Calculated properties

CCSD(T)//PBE0-D3(BJ) gives the gas-phase reaction TiEt4 + H2O → TiEt3(OH) + C2H6 (remark: not checked against measurements) a ΔH_298K for the reaction of -182.6 kJ/mol. ωB97M-V//PBE0-D3(BJ) gives the gas-phase reaction Lu(OiPr)3 → Lu(OH)(OiPr)2 + propene (remark: not checked against measurements) a Δ‡H at 298 K (one step) of 274.2 kJ/mol, a single-step barrier height in Gibbs free energy at 298 K and 1 bar of 278 kJ/mol, a single-step barrier height in Gibbs free energy at 500 K and 1 bar of 281 kJ/mol and a single-step barrier height in Gibbs free energy at 700 K and 1 bar of 284 kJ/mol. r²SCAN gives an In atom (neighbours O at 2.09, 2.10, 2.11, 2.13, 2.23 and 2.31 Å; nearest metal Ga at 2.99 Å; 2.71 Å from the defect) at interstitial H (charge 0; as H on metal; nearest metals Ga at 1.9 Å, Ga at 2.5 Å, In at 2.7 Å, Ga at 2.7 Å and In at 2.7 Å) in amorphous oxide of In and Ga in the atomic ratio 1:1 (remark: a learned potential made the glass; this form is never the stable one in HSE06) a site-projected s spin magnetisation (PAW sphere) of -0.002 electrons, a spin-up minus spin-down p occupancy of the atom's PAW sphere of -0.003 electrons and a d-projected spin population within the atomic PAW sphere of -0.001 electrons. LAK on r2SCAN geometries predicts that an In atom (neighbours O at 2.09, 2.18, 2.19, 2.25, 2.30 and 2.37 Å; nearest metal Ga at 3.03 Å; 3.36 Å from the defect) at an O vacancy (charge +1; the missing O was bonded to 1 In, 1 Ga and 1 Zn; nearest metals In at 2.2 Å, Ga at 2.5 Å, Zn at 2.6 Å, Zn at 2.7 Å and In at 3.4 Å) in amorphous In-Ga-Zn oxide (In:Ga:Zn = 3:2:1) (remark: not checked against measurements; a learned potential made the glass; it may ionize in a larger cell; the isotropic part lacks core polarization; this form is never the stable one in HSE06) has an A_iso(¹¹⁵In) of 218 MHz, a weakest principal hyperfine coupling to the indium-115 nucleus of 217 MHz, a ¹¹⁵In hyperfine interaction along the principal axis of second-strongest coupling of 218 MHz and a largest-magnitude principal value of the ¹¹⁵In hyperfine tensor of 220 MHz. transition-state theory on HSE06-D3(BJ)//r2SCAN+rVV10 predicts that the reaction [CHO2]* + Ru(tmm)(CO)3 → [CHO2]Ru(tmm)(CO)2* + CO (Ru(tmm)(CO)3 = tricarbonyl(trimethylenemethane)ruthenium) at a full inhibitor layer of HCOOH (bound by HCOOH + OH* → CHO2* + H2O; 1.4 per nm²) on methylated a-SiO₂ slab modeling SiOCH, bearing 2.8 Si-CH₃ groups and 1.4 OH groups per nm² (1.45 nm² surface unit cell, gas-phase pressure of 10 Pa) (remark: not checked against measurements; an unconfirmed saddle; one patch of a glass that a learned potential made; the slab may have a lower form; with estimated vibrations) has a log10 of the surface reaction rate constant relative to the adsorbed state, k in s⁻¹, T = 250 °C of -5.9. r2SCAN with HSE06 band edges predicts that Liᵢ in cubic diamond (carbon) (μ_i = μ_i(pure element) for every species) (remark: a lower state may be missing; not checked against measurements) has a defect formation energy at mid-gap of 6.50 eV and an equilibrium charge state for a mid-gap Fermi level of 1 e. B2GP-PLYP-D3(BJ)//ωB97X-D3(BJ) gives the formation of the Rh(PF₃)₂⁺/H⁻ ion pair in electron collisions with free RhH(PF₃)₂ molecules (remark: not checked against measurements) a thermodynamic energy threshold E_thr at 0 K of 9.78 eV. rev-vdW-DF2//r2SCAN+rVV10 gives the reaction O-H* + HfCp(NMe2)3 → O-Hf(C5H5)(NMe2)2* + HNMe2 (HfCp(NMe2)3 = (cyclopentadienyl)tris(dimethylamido)hafnium) at a full inhibitor layer of butanoic acid (bound by nPrCOOH + OH* → C4H7O2* + H2O; 5.0 per nm²) on a-HfO₂ slab with 6.7 surface OH per nm² (slab cell with a surface area of 1.19 nm²) (remark: not checked against measurements; from a constrained structure, not a true saddle; one patch of a glass that a learned potential made) a ΔE_TS (vs. separated reactants) of 8.36 eV, a ΔE‡ (from the adsorbed state) of 9.01 eV and a change in transition-state energy due to the inhibitor (inhibited − uninhibited, most favorable site on each) of 9.76 eV. r2SCAN+rVV10 predicts that the etch step (*Si)2(*SiCl)SiCl + HCl(g) → (*Si)(*SiCl)SiCl2 + *SiH (HCl breaking the Si-Si back bond; biaxially strained by -2%) on Si(100)-(2×1):Cl with one Cl per dimer atom (1.14 nm² slab model) (remark: not checked against measurements) has an energy of adsorption before reaction (negative = favourable) of -0.17 eV and an energy change on forming the product from the separated reactants of 0.27 eV. TASK on r2SCAN geometries gives heavily doped SiGe (F-43m) with 3.12% substitution of Ge by N ([N] = 7.3×10²⁰ cm⁻³) (neutral dopants periodically arranged in the ordered alloy, cell fixed to the undoped r2SCAN one, site point group 3m, spin-orbit interaction omitted) (remark: not checked against measurements) an energy of the lowest minority-spin VBM-derived level relative to the undoped VBM of -0.084 eV, a minority-spin spectral weight of the lowest level of the split valence band edge of 60 %, a minority-spin VB edge shift (doped − undoped), second-lowest split level of -0.033 eV and a spectral weight of the next-to-lowest minority-spin level formed by the splitting of the top of the valence band of 28 %. HSE predicts that S(Si) in 4H-silicon carbide (minimum-energy configuration at every charge state) (remark: not checked against measurements) has a formation energy change ΔE_form of the defect in charge state 0 for a -1.5% hydrostatic change in cell volume of 78 meV, a formation energy change ΔE_form of the defect in charge state 0 for a +1.5% hydrostatic change in cell volume of -81 meV, a ΔE_form (+2% biaxial strain, (001) plane, q = 0) of -384 meV, a change in defect formation energy at -1% strain under uniaxial stress along [100] for charge state 0, most favorable orientation of -23 meV and a change in defect formation energy at +1% strain under uniaxial stress along [100] for charge state 0, most favorable orientation of -126 meV. rev-vdW-DF2 with HSE06 band edges gives interstitial Cu in zinc-blende InSb in F-43m (with the pure elements as reservoirs) (remark: an unsure finite-size correction; a lower state may be missing; not checked against measurements) a defect formation energy at mid-gap of 0.93 eV and an equilibrium charge state for a mid-gap Fermi level of 1 e. r2SCAN+rVV10 on r2SCAN geometries predicts that an extra Cu atom in amorphous Ge2As3Se5 (charge 0, mean over cells) (remark: not checked against measurements; a learned potential made the glass; charge or spin leaves the guest in some cells; the guest binds to a flaw of the glass in some cells) has an E_m (10 Å, from lowest-energy site) of 0.88 eV. r2SCAN + T-matrix and Boltzmann transport gives F on As's site in zinc-blende InAs in F-43m (charge +2, F relaxed off the site, no free-carrier scattering, 1e20 defects/cm³) (remark: this method missed its lab check on dopants that give free carriers; the defect's scattering is probably a little low; the host's gap nearly or wholly closes in this functional; rough, as a distortion around the defect is nearly unstable) a mean defect-induced phonon scattering rate at 0.5 THz of 1.2 ns⁻¹, a mean defect-induced phonon scattering rate at 1 THz of 62 ns⁻¹, a mean defect-induced phonon scattering rate at 1.5 THz of 71 ns⁻¹ and a mean defect-induced phonon scattering rate at 2 THz of 78 ns⁻¹. r²SCAN gives an O atom (bonded to 1 In, 1 Ga and 2 Zn; 3.77 Å from the defect) at interstitial H (charge +1; as a hydroxyl; nearest metals Zn at 2.3 Å, Zn at 2.4 Å, In at 2.7 Å, In at 2.8 Å and Ga at 2.9 Å) in non-crystalline In–Ga–Zn oxide with [In]:[Ga]:[Zn] = 4:2:3 (remark: not checked against measurements; a learned potential made the glass; the structure isn't a minimum in HSE06; includes a lasting rearrangement of the glass; without the cell's charged background, about 0.2 eV higher per unit of positive charge; with the core hole its sign may differ) an initial-state chemical shift of the O 1s binding energy from its mean in the defect-free film of 0.23 eV and an O 1s BE shift (initial state only, same atom, defective minus pristine) of -0.23 eV. r²SCAN predicts that a Ga atom (with a share of the trapped electrons; neighbours O at 1.77, 1.83 and 1.84 Å; nearest metal Zn at 2.75 Å; 1.71 Å from the defect) at an O vacancy (charge 0; the missing O was bonded to 1 In, 1 Ga and 1 Zn; nearest metals In at 1.6 Å, Ga at 1.7 Å, Zn at 1.8 Å, In at 3.7 Å and Zn at 4.0 Å) in amorphous InGaZnO₄ with a low mass density of 4.75 g cm⁻³ (remark: not checked against measurements; a learned potential made the glass; with the core hole its sign may differ) has an initial-state chemical shift of the Ga 1s binding energy from its mean in the defect-free film of 0.18 eV and a Ga 1s BE shift (initial state only, same atom, defective minus pristine) of 0.54 eV. optB88-vdW//rev-vdW-DF2 gives the reaction CCN* → C2* + N* on Ni/Si-terminated NiSi(111) (remark: not checked against measurements) a reaction energy for separately adsorbed reactants and products of 0.24 eV. r2SCAN+rVV10//rev-vdW-DF2 predicts that the reaction Al(N(CH3)2)(hfac)* → Al(N(CH3)2)* + hfac* on Al-terminated θ-CuAl2(001) (hfac: hexafluoroacetylacetonate) (remark: the same calculation in rev-vdW-DF2 missed its lab check; the barrier may be too low, as DFT didn't follow the whole path; the barrier may be far too high, as the path may not begin at the reactant's lowest pose) has an activation barrier relative to the adsorbed reactant of 1.25 eV. ωB97X-D3(BJ) gives the transition state of the gas-phase reaction CoCp(CO)2 + Si(CH3)(OSiH3)3 → Co(CH3)(CO)2 + Si(OSiH3)3(cyclo[CHCHCHCHCH]) (singlet path, step 1 of 2; second reactant: a molecular model of a methyl; surface modeled: a low-k organosilicate) a Si–C distance (bond formed in the reaction) of 3.00 Å and a Si-C MBO (bond formed on reaction) of 0.07. ωB97M-V/C-PCM//B3LYP-D4 predicts that aqueous-phase scission of the boron–nitrogen bond in B(OH)₂-NHSiH₃ (a molecular model for SiBN) by HF (1 M etchant, 3 more waters treated explicitly, associative channel) (remark: this method missed its lab check) has a relative Gibbs energy of the post-reaction complex (25 °C, separated reactants as zero) of -0.5 kJ/mol. HSE predicts that Cu on Ti's site in tetragonal SrTiO3 in I4/mcm (charge -1, spin 1, about C1 symmetry, nucleus: Sr with 12 O at 2.67 to 2.87 Å, 3.34 Å from the atom with the most spin, mean of 6 alike) (remark: some of the distortion may be the host's own; the isotropic part lacks core polarization) has an a_iso(⁸⁷Sr) of 0.49 MHz and a ⁸⁷Sr anisotropic hyperfine coupling b (A∥ = a + 2b) of -0.04 MHz. r²SCAN gives an O atom (bonded to 2 In, 1 Ga and 1 Zn; 3.60 Å from the defect) at an O vacancy (charge 0; the missing O was bonded to 3 In and 1 Zn; nearest metals Zn at 1.8 Å, In at 1.9 Å, In at 2.1 Å, In at 2.2 Å and In at 3.6 Å) in non-crystalline In–Ga–Zn oxide with [In]:[Ga]:[Zn] = 2:1:1 (remark: such values missed their lab check; a learned potential made the glass; includes a lasting rearrangement of the glass) an electric quadrupole coupling constant C_Q of the O-17 nucleus of 1.43 MHz and a quadrupole asymmetry parameter η of 0.39. optB88-vdW//r2SCAN+rVV10 gives the reaction [C6H4N3]* + Ru(EtCp)2 → EtCp* + [C6H4N3]Ru(EtCp)* (Ru(EtCp)2 = bis(ethylcyclopentadienyl)ruthenium) at a full inhibitor layer of benzotriazole (bound by benzotriazole → C6H4N3* + ½ H2; 5.0 per nm²), less one molecule per cell, on pristine (100) surface of TiN (slab cell with a surface area of 1.78 nm²) (remark: not checked against measurements; from a constrained structure, not a true saddle) a ΔE_TS (vs. separated reactants) of 8.58 eV and a ΔE‡ (from the adsorbed state) of 9.41 eV. r2SCAN+rVV10 gives a free-standing (111) slab of monoclinic (P21/c) ZrO₂ with 8 cation layers (lattice relaxed parallel to the surface, original as-cut areas, both faces bare) (remark: not checked against measurements; the k-mesh can miss a band edge) a depth of the bulk conduction band minimum below the mean vacuum level of the two faces of 3.08 eV.